DFT (PBEsol) run on Ga3Ir3Ti2HfMg3 [Imm2] (remark: doubtful) finished: mean clamped-ion dielectric constant = 20.71, static refractive index n(0) averaged over directions = 4.550
DFT (PBEsol) run on TlCsO2 [R-3m] (remark: doubtful) finished: mean clamped-ion dielectric constant = 5.689, static refractive index n(0) averaged over directions = 2.385
DFT (r2SCAN) run on MgHfO3 [Cmcm] finished: mean clamped-ion dielectric constant = 3.989, static refractive index n(0) averaged over directions = 1.997
DFT (r2SCAN) run on Al2PSb [Pmc21], +2.4% uniaxial strain along [001] (remark: doubtful) finished: mean clamped-ion dielectric constant = 9.065, static refractive index n(0) averaged over directions = 3.011
r²SCAN+D3(BJ)-ATM run on KGeTaO5 [C2/c] finished: mean clamped-ion dielectric constant = 3.759, static refractive index n(0) averaged over directions = 1.939
r²SCAN+D3(BJ) run on WBi6O12 [R-3] finished: mean clamped-ion dielectric constant = 6.150, static refractive index n(0) averaged over directions = 2.480, extraordinary minus ordinary refractive index = -0.014
SG4 run on TlIrZrMg [F-43m] (remark: doubtful) finished: mean clamped-ion dielectric constant = 22.00, static refractive index n(0) averaged over directions = 4.691
AM05 run on LiTlS [P3m1], +1.12% shear strain between [0001] and [1-100] finished: mean clamped-ion dielectric constant = 6.474, static refractive index n(0) averaged over directions = 2.544
DFT (PBEsol) run on Li2Ag2TiSe4 [C222] (remark: doubtful) finished: mean clamped-ion dielectric constant = 6.492, static refractive index n(0) averaged over directions = 2.548
DFT (PBEsol) run on SrSiAs2 [I-42d] (remark: doubtful) finished: mean clamped-ion dielectric constant = 11.69, static refractive index n(0) averaged over directions = 3.420
DFT (PBEsol) run on AgCsH2I4 [I422] (remark: doubtful) finished: mean clamped-ion dielectric constant = 5.369, static refractive index n(0) averaged over directions = 2.317
DFT (PBEsol) run on ThNF [R-3m] finished: mean clamped-ion dielectric constant = 5.359, static refractive index n(0) averaged over directions = 2.315, extraordinary minus ordinary refractive index = -0.292
DFT (r2SCAN) run on Zn4CdMgSe4STe [P1] finished: mean clamped-ion dielectric constant = 6.007, static refractive index n(0) averaged over directions = 2.451
DFT (PBEsol) run on scheelite calcium wolframate finished: mean clamped-ion dielectric constant = 3.929, static refractive index n(0) averaged over directions = 1.982, extraordinary minus ordinary refractive index = 0.021 [expt.: electronic permittivity 3.65 (scheelite, in the basal plane), refractive index 1.92 (at 430 nm), size of the birefringence 0.016 (scheelite, at 589 nm, natural)]
r²SCAN+D3(BJ) run on Zn2MgSeTe2 [Imm2] finished: mean clamped-ion dielectric constant = 6.435, static refractive index n(0) averaged over directions = 2.537
DFT (PBEsol) run on Zn3CaSeTe3 [R3m], at 4 GPa finished: mean clamped-ion dielectric constant = 7.477, static refractive index n(0) averaged over directions = 2.734, extraordinary minus ordinary refractive index = -0.165